First-principles data

gaseous RhH⁻, doublet, anion of: rhodium monohydride by ωB97M-V//ωB97X-D3(BJ) => ΔE$_{el}$(doublet → quartet) 0.65 eV
gaseous WO2⁻, doublet, anion of: tungsten dioxide by B2GP-PLYP-D3(BJ)//ωB97X-D3(BJ) (remark: spin-contaminated) => ΔE$_{el}$(doublet → quartet) 0.17 eV
gaseous FeCl2(CO)3⁻, doublet, anion of: tricarbonyldichloroiron by B2GP-PLYP-D3(BJ)//ωB97X-D3(BJ) (remark: spin-contaminated) => ΔE$_{el}$(doublet → quartet) 0.40 eV
gaseous MoOBr2⁻, doublet, anion of: dibromooxomolybdenum by r2SCAN-D4//ωB97X-D3(BJ) => ΔE$_{el}$(doublet → quartet) 0.07 eV
gaseous FeBr(CO)3, name: bromotricarbonyliron by r2SCAN-D4//ωB97X-D3(BJ) (remark: a ground state's spin is unsure) => ΔE$_{el}$(doublet → quartet) 0.33 eV
gaseous TiFCl⁻, doublet, anion of: chlorofluorotitanium by ωB97M-V//ωB97X-D3(BJ) (remark: a ground state's spin is unsure) => ΔE$_{el}$(doublet → quartet) 0.29 eV
gaseous Mo(NH2)4⁻, doublet, anion of: tetraamidomolybdenum by B2GP-PLYP-D3(BJ)//ωB97X-D3(BJ) (remark: a ground state's spin is unsure) => ΔE$_{el}$(doublet → quartet) 0.17 eV
gaseous IrHF, name: fluorohydridoiridium by B2GP-PLYP-D3(BJ)//ωB97X-D3(BJ) (remark: a ground state's spin is unsure) => ΔE$_{el}$(doublet → quartet) 0.18 eV
gaseous RuMeCl3⁺, doublet, cation of: trichloro(methyl)ruthenium by r2SCAN-D4//ωB97X-D3(BJ) => ΔE$_{el}$(doublet → quartet) 0.02 eV
gaseous Ta(OH)2, name: dihydroxotantalum by r2SCAN-D4//ωB97X-D3(BJ) (remark: a ground state's spin is unsure) => ΔE$_{el}$(doublet → quartet) 0.00 eV
gaseous RuF3(NH2)⁺, doublet, cation of: amidotrifluororuthenium by r2SCAN-D4//ωB97X-D3(BJ) => ΔE$_{el}$(doublet → quartet) 0.29 eV
gaseous Mo(CO)2(CNMe)⁺, doublet, cation of: dicarbonyl(methyl isocyanide)molybdenum by PBE0-D3(BJ)//ωB97X-D3(BJ) (remark: a ground state's spin is unsure) => ΔE$_{el}$(doublet → quartet) 0.26 eV
gaseous RuCpH⁻, doublet, anion of: (cyclopentadienyl)hydridoruthenium by ωB97M-V//ωB97X-D3(BJ) (remark: a ground state's spin is unsure) => ΔE$_{el}$(doublet → quartet) 0.01 eV
gaseous RuO2(OH), name: hydroxodioxoruthenium by ωB97M-V//ωB97X-D3(BJ) => ΔE$_{el}$(doublet → quartet) 0.46 eV
gaseous RuS3⁻, doublet, anion of: ruthenium trisulfide by r2SCAN-D4//ωB97X-D3(BJ) => ΔE$_{el}$(doublet → quartet) 0.16 eV
gaseous ZrFCl⁻, doublet, anion of: chlorofluorozirconium by PBE0-D3(BJ)//ωB97X-D3(BJ) (remark: a ground state's spin is unsure) => ΔE$_{el}$(doublet → quartet) 0.08 eV
gaseous TaCl2(OH)⁻, doublet, anion of: dichloro(hydroxo)tantalum by PBE0-D3(BJ)//ωB97X-D3(BJ) => ΔE$_{el}$(doublet → quartet) 0.09 eV
gaseous Mo(NtBu)Me2⁻, doublet, anion of: (tert-butylimido)dimethylmolybdenum by ωB97M-V//ωB97X-D3(BJ) (remark: a ground state's spin is unsure) => ΔE$_{el}$(doublet → quartet) 0.05 eV
gaseous Hf(MeCp)Me⁻, doublet, anion of: methyl(methylcyclopentadienyl)hafnium by ωB97M-V//ωB97X-D3(BJ) => ΔE$_{el}$(doublet → quartet) 0.62 eV
gaseous PtOBr2⁺, doublet, cation of: dibromooxoplatinum by B2GP-PLYP-D3(BJ)//ωB97X-D3(BJ) => ΔE$_{el}$(doublet → quartet) 0.61 eV
gaseous Ru(C6H6)⁺, doublet, cation of: (benzene)ruthenium by B2GP-PLYP-D3(BJ)//ωB97X-D3(BJ) => ΔE$_{el}$(doublet → quartet) 0.52 eV
gaseous RuI4⁺, doublet, cation of: ruthenium tetraiodide by B2GP-PLYP-D3(BJ)//ωB97X-D3(BJ) => ΔE$_{el}$(doublet → quartet) 0.55 eV
gaseous Ti(NMe2)(OH)⁻, doublet, anion of: (dimethylamido)(hydroxo)titanium by ωB97M-V//ωB97X-D3(BJ) => ΔE$_{el}$(doublet → quartet) 0.46 eV
gaseous FeCl(CO)3, name: tricarbonylchloroiron by r2SCAN-D4//ωB97X-D3(BJ) (remark: a ground state's spin is unsure) => ΔE$_{el}$(doublet → quartet) 0.27 eV